Simulation summary

formula  symmetry  case  method  remark  result
amorphous InGaZnO4 of low density (5.24 g/cm³)  -  Ga atom (bonded to 4 O; 3.31 Å from the defect) at an O vacancy holding one H (charge +1; as H on metal; the missing O was bonded to 2 Ga and 1 Zn; nearest metals Ga at 1.8 Å, Ga at 1.9 Å, Zn at 2.6 Å, Zn at 3.0 Å and Zn at 3.2 Å)  r²SCAN  not checked against measurements; a learned potential made the glass; without the cell's charged background, about 0.2 eV higher per unit of positive charge; with the core hole its sign may differ  Ga 1s BE shift (initial state only) vs. mean Ga BE of the defect-free film -0.81 eV; initial-state Ga 1s core-level binding energy shift relative to the same atom in the defect-free structure -0.01 eV
alpha-quartz SiO₂  No. 154  B atom occupying a Si lattice site paired with interstitial H (B(Si)–Hᵢ), charge -1, spin 1/2, about C1 symmetry, nucleus: O with 1 B at 1.47 Å and 1 Si at 1.58 Å, 2.35 Å from the atom with the most spin  DD-PBE0 on HSE06 geometries  this charge is never the stable one  ¹⁷O Fermi contact term -7.85 MHz; b(¹⁷O) in A∥ = a + 2b -6.01 MHz; ¹⁷O CQ -6.36 MHz; Voronoi spin population of the atom 0.029 electrons